Computed values

unpassivated clean GaSb(110) surface, reaction H2Se(g) → SeH* + H* (dissociative adsorption; SeH goes to the Ga atom and H to the Sb atom) at two bonded surface atoms (bare Ga and bare Sb), 1.58 nm² cell / transition-state theory on ωB97M-V//r²SCAN+rVV10 (remark: r2SCAN+rVV10 missed its lab check on barriers) / log10 of the rate of crossing the barrier in s⁻¹ (from the gas at 1 Torr, per free site, 400 °C) -0.3 / log10 of the rate of crossing the barrier in s⁻¹ (from the gas at 1 Torr, per free site, 550 °C) 0.2 / log10 of the rate of crossing the barrier in s⁻¹ (from the gas at 1 Torr, per free site, 700 °C) 0.6 / log10 of the rate constant of crossing the barrier in s⁻¹ (from the adsorbed state, 400 °C) 5.5 / log10 of the rate constant of crossing the barrier in s⁻¹ (from the adsorbed state, 550 °C) 6.8 / log10 of the rate constant of crossing the barrier in s⁻¹ (from the adsorbed state, 700 °C) 7.8
InSb (space group F-43m) doped with 9.0×10²⁰ cm⁻³ Mg occupying 6.25% of the In sublattice, periodic array of neutral dopants, at the undoped r2SCAN+rVV10 lattice, no spin-orbit coupling / HSE06 on r²SCAN geometries (remark: not checked against measurements) / shift of the valence band edge on doping (aligned at the host's cores) 0.062 eV / spectral weight kept by the valence band edge 99 % / share of the valence band edge on Mg 0.4 % / shift of the conduction band edge on doping (aligned at the host's cores) 0.181 eV / spectral weight kept by the conduction band edge 96 % / share of the conduction band edge on Mg 0.8 %